DFT results

Calculations on Ba2Ag2NpS5 (C2/m) with r2SCAN+rVV10 yield a band centre from the valence band top (filled shells, Np 5f) of -1.02 eV, an electrons per atom (filled shells, S 3p) of 5.0 and a band centre from the valence band top (filled shells, S 3p) of -2.51 eV.
Calculations on Ga₃Cu₃Te₄Se₂ (C2) with r2SCAN+rVV10 yield a band centre from the valence band top (filled shells, Te 5s) of -11.84 eV, an electrons per atom (filled shells, Te 5p) of 4.4, a band centre from the valence band top (filled shells, Te 5p) of -3.38 eV, an electrons per atom (filled shells, Se 4p) of 4.6 and a band centre from the valence band top (filled shells, Se 4p) of -3.99 eV.
With r2SCAN+rVV10, we obtain for BiCsGeS₄ (P2₁/c) a band centre from the valence band top (filled shells, Ge 4s) of -9.74 eV, an electrons per atom (filled shells, Ge 4p) of 2.2, an electrons per atom (filled shells, S 3p) of 4.7 and a band centre from the valence band top (filled shells, S 3p) of -1.79 eV.
Calculations on AgTlTeCl₆ (P312) with r2SCAN+rVV10 yield a band centre from the valence band top (filled shells, Te 5s) of -11.03 eV, an electrons per atom (filled shells, Te 5p) of 2.6, an electrons per atom (filled shells, Cl 3p) of 5.4 and a band centre from the valence band top (filled shells, Cl 3p) of -2.64 eV.
Calculations on InMnLaSe₃ (P2₁/m) with r2SCAN+rVV10 yield a band centre from the valence band top (filled shells, In 5s) of -3.28 eV, an electrons per atom (filled shells, In 5p) of 1.0, an electrons per atom (filled shells, Se 4p) of 4.7 and a band centre from the valence band top (filled shells, Se 4p) of -2.73 eV.
With r2SCAN+rVV10, we obtain for SrLaCuSe3 (Cmcm) a band centre from the valence band top (filled shells, Se 4p) of -2.38 eV.
Calculations on Sr₃GeAs₄ (Pnma) with r2SCAN+rVV10 yield a band centre from the valence band top (filled shells, As 4p) of -2.06 eV.
Calculations on CoTlCsCl₄ (P2₁/m) with r2SCAN+U+rVV10 yield a band centre from the valence band top (filled shells, Co 3d) of -3.03 eV, an electrons per atom (filled shells, Cl 3p) of 5.6 and a band centre from the valence band top (filled shells, Cl 3p) of -1.99 eV.
With r2SCAN+rVV10, we obtain for Al₂Se₂BrCl (Cm) a band centre from the valence band top (filled shells, Cl 3p) of -2.17 eV.
With r2SCAN+rVV10, we obtain for K2Th2S5 (Cmce) a band centre from the valence band top (filled shells, S 3p) of -1.83 eV.
With r2SCAN, we obtain for ZnSiAsP (Cc) a band centre from the valence band top (filled shells, As 4p) of -2.97 eV, an electrons per atom (filled shells, P 3p) of 4.1 and a band centre from the valence band top (filled shells, P 3p) of -3.39 eV.
With r2SCAN+rVV10, we obtain for Ga₂HgCl₈ (C2/m) a band centre from the valence band top (filled shells, Cl 3p) of -1.47 eV.